With r2SCAN, we obtain for SrAu2ZnIn in I-4m2 a computed band gap with spin-orbit coupling of 0.00 eV. Calculations on Al6Ni5Pt in Cmmm with r2SCAN yield a unscreened plasma energy of free electrons of 6.30 eV, a least unscreened plasma energy over polarisations of 6.18 eV, a lowest plasmon of 19.33 eV, a sunlight absorbed by an opaque piece of 37 %, a daylight through a 10 nm film of 40 % and a width of hyperbolic range of 0.00 eV. With r2SCAN, we obtain for NU in R-3m an electrons per atom (filled shells, U 6d) of 2.0, a band centre from the Fermi level (filled shells, U 6d) of -3.00 eV, an electrons per atom (filled shells, U 5f) of 2.7, a band centre from the Fermi level (filled shells, U 5f) of -0.98 eV, an electrons per atom (filled shells, N 2p) of 3.7 and a band centre from the Fermi level (filled shells, N 2p) of -3.89 eV. With r2SCAN, we obtain for Pd3Pt4Rh in Immm an electrons per atom (filled shells, Rh 4d) of 8.2, a band centre from the Fermi level (filled shells, Rh 4d) of -2.39 eV, an electrons per atom (filled shells, Pd 4d) of 9.2, a band centre from the Fermi level (filled shells, Pd 4d) of -2.71 eV, an electrons per atom (filled shells, Pt 5d) of 8.9 and a band centre from the Fermi level (filled shells, Pt 5d) of -3.35 eV. With r²SCAN+U, we obtain for CoCrF6Rb in C2/m a net magnetic moment of 0.00 μB per atom. Calculations on ClS3Tl in P-1 with HSE06 yield a computed band gap of 2.90 eV. Calculations on GaN2NiTi4 in P-6m2 with r2SCAN yield a bulk modulus of 182 GPa. Calculations on RbUOsO6 in Imma with r2SCAN yield an electron mass (along c) of 1.7 m_e, an electron mass (along a) of 3.3 m_e and an electron mass (along b) of 6.0 m_e. Calculations on CoCrNiO4 in P4122 with r²SCAN+U yield a field gradient Vzz (Ni) of -0.94 ×10²¹ V/m², a field gradient's asymmetry (Ni) of 0.89, a quadrupole coupling size (Ni) of 3.69 MHz, a highest NQR line (Ni) of 2.08 MHz, a field gradient Vzz (Co) of 15.1 ×10²¹ V/m² and a field gradient's asymmetry (Co) of 0.38. With r²SCAN+rVV10, we obtain for the 121Sb Mössbauer spectrum of BaInSb in Pnma an isomer shift against InSb (Sb) of 0.57 mm/s, a quadrupole coupling (Sb) of -12.34 mm/s, a field gradient Vzz (Sb) of 28.1 ×10²¹ V/m² and a field gradient's asymmetry (Sb) of 0.42. With r2SCAN, we obtain for recoil-free γ-ray resonance absorption by iridium-193 in CuIrO6Zn2 in P21/c an isomer shift against Ir metal (Ir) of 0.54 mm/s. With r2SCAN, we obtain for Eu6O12Ru in R-3 an electrons per atom (filled shells, O 2p) of 4.8 and a band centre from the Fermi level (filled shells, O 2p) of -2.48 eV.